Simulation summary

| crystal | system | method | remark | result |
|---|---|---|---|---|
| low-cristobalite SiO<sub>2</sub> (101) facet terminated by single silanols at 4.9/nm² | N atom (in Cl2H3HfN2; bonded to 2 H, N and Hf) of the adsorbed product of the step O-HfCl3* + N2H4 → O-HfCl2(NHNH2)* + HCl (earlier: HfCl4 binds at O-H and loses Cl as HCl), adsorption density 0.61 nm⁻² | r2SCAN on r2SCAN+rVV10 geometries | the product may have lower forms | initial-state Bader charge of N (no core hole) -0.91 e; Bader charge on core-ionised N, counting the hole's positive charge -0.99 e; gain in QTAIM electron population of the adsorbate due to the core hole (exaggerates the charge transfer) 0.15 |
| TiN(111) covered by 2/3 ML O + 1/3 ML OH, both on the N sites that continue the bulk lattice | N atom (in C2H7N, which has no bond to the surface; bonded to H and 2 C) of reacted Sn(NMe2)4 (split into C6H20N3Sn (with H2 from the slab, with no bond to the surface) and C2H7N (with H from the slab, with no bond to the surface)), adsorption density 1.08 nm⁻² | r2SCAN on r2SCAN+rVV10 geometries | an idealized termination; other products may be lower; the hole is probably overscreened in this small cell | Bader charge on core-ionised N, counting the hole's positive charge -1.21 e; gain in QTAIM electron population of the adsorbate due to the core hole (exaggerates the charge transfer) 0.22 |